Compound & Symmetry & measured & Theory & Total (electronic + ionic) dielectric constant \\
\hline
CaSb$_2$Te$_4$ & R$\bar{3}$m, no. 166 & - & r2SCAN and r2SCAN+rVV10 & 52 \\
ZrSnS$_3$ & Pnma, no. 62 & - & r2SCAN and r2SCAN+rVV10 & 23 \\
MgNiO$_2$ & R$\bar{3}$m, no. 166 & - & r2SCAN+U and HSE06 & 10 \\
ZnGaAlS$_4$ & I$\bar{4}$, no. 82 & - & r²SCAN & 8 \\
Al2O3 & C2/m & Al2O3 (R-3c): static permittivity 9 (substrate ceramic, at 1 MHz) & r²SCAN & 8 \\
Ba$_4$GaTaO$_8$ & Cmmm, no. 65 & - & r²SCAN & 25 \\
yavapaiite-type BaZr(PO$_4$)$_2$ & - & - & r²SCAN & 14 \\
NaNbO2F2 & P21/c & - & r²SCAN & 14 \\
Na$_3$NbO$_4$ & C2/m, no. 12 & - & r²SCAN & 13 \\
Ag2Nb4O11 & R3c & - & r²SCAN & 64 \\